DFT-HSE06 run on extra O atom at an interstitial site near the amorphous Al₂O₃/amorphous In₃GaZn₂O₈ interface, 2.4 Å into the amorphous In3GaZn2O8 from interface 1, bonded to 2 Ga + 1 O at charge +2, bonded to 2 Ga + 1 Zn at charge -2 (remark: one site in one model; the defect moves or rebonds away from this site; its depth differs with its charge; this method missed its lab check) finished: effective correlation energy U_eff at charge state 0 = 1.14 eV
HISS run on Si vacancy near the interface of Al₂O₃ on the (0001) face of 4H-SiC, 4.0 Å into the 4H-SiC from interface 2, the C face, (000-1), of 4H-SiC against Al2O3, at a site bonded to 4 C (remark: one site in one model; the defect moves or rebonds away from this site; includes a wider rearrangement of the stack; involves a charge that breaks a bond of the interface's own; the same calculation in HSE06 missed its lab check) finished: effective correlation energy U_eff at charge state +1 = 0.29 eV
TASK run on silicon vacancy (V_Si) near the interface of SiO₂ with (110)-oriented Si₀.₇₅Ge₀.₂₅ coherently strained to silicon, 8.7 Å into the Si0.75Ge0.25 from interface 1, at a site bonded to 3 Ge + 1 Si (remark: one site in one model; the same calculation in HSE06 missed its lab check) finished: effective correlation energy U_eff at charge state -1 = 0.31 eV, effective correlation energy U_eff at charge state -2 = 0.35 eV
HISS run on an O vacancy near the interface of amorphous La2O3 on amorphous SiO2, 4.9 Å into the amorphous La2O3 from interface 1, at a site bonded to 4 La (remark: one site in one model; includes a wider rearrangement of the stack; not converged with the cell's size; a lower structure may be missing; the same calculation in HSE06 missed its lab check) finished: effective correlation energy U_eff at charge state +1 = 0.23 eV
DFT-r2SCAN run on near-interface Al_Hf in an a-HfO₂/a-InGaZn₄O₇ stack, 1.0 Å into the amorphous HfO2 from interface 1, at a site bonded to 5 O (remark: one site in one model; involves a charge at which the stack's own anions bond to each other; not converged with the cell's size; the same calculation in HSE06 missed its lab check) finished: effective correlation energy U_eff at charge state 0 = -0.38 eV
HISS run on extra O atom at an interstitial site near the amorphous SiO₂/amorphous InGaZnO₄ interface, 1.8 Å into the amorphous SiO2 from interface 1, bonded to 2 Si at charge +2, bonded to 2 Si at charge -2 (remark: one site in one model; includes a wider rearrangement of the stack; the defect moves or rebonds away from this site; not converged with the cell's size; the same calculation in HSE06 missed its lab check) finished: effective correlation energy U_eff at charge state 0 = 1.63 eV
HISS run on interstitial C near the nitrided SiO₂/4H-SiC(112̄0) interface, 7.3 Å into the 4H-SiC from interface 2, bonded to 1 C + 2 Si at charge +2, bonded to 1 C + 3 Si at charge -2 (remark: one site in one model; the same calculation in HSE06 missed its lab check) finished: effective correlation energy U_eff at charge state +1 = 0.72 eV, effective correlation energy U_eff at charge state 0 = 1.40 eV, effective correlation energy U_eff at charge state -1 = 0.17 eV